When a freestanding (111) thin film (t = 5.12 nm) of iridium (space group Fm-3m, cubic) (23 atomic layers, 300 K, current along [10-1], by projection on atomic spheres) is calculated with r2SCAN, the fraction of the ballistic conductance carried by layer 7 from the top is 4.2 %, the fraction of the ballistic conductance carried by layer 8 from the top is 4.2 %, the fraction of the ballistic conductance carried by layer 9 from the top is 4.3 %, the fraction of the ballistic conductance carried by layer 10 from the top is 4.3 %, the fraction of the ballistic conductance carried by layer 11 from the top is 4.3 % and the fraction of the ballistic conductance carried by layer 12 from the top is 4.2 %.